DFT results

[HSE06 ΔSCF on r2SCAN+rVV10 geometries] clean β-Ga₂O₃(010) surface, surface Ga atom (bonded to 3 O, and to O of the adsorbate; 0.2 Å below the adsorbate-free surface's top heavy atom) beside intact adsorbed hexafluoroacetylacetone (enol), adsorbate coverage of 0.73 per nm² (remark: its lab check passed, but had no case like this; the surface is metastable, as it has a lower form; at best metastable, as a reacted form is lower; a bond of the surface opens): core-level Ga 2p3/2 binding-energy shift (relative to the substrate's own line) = 0.06 eV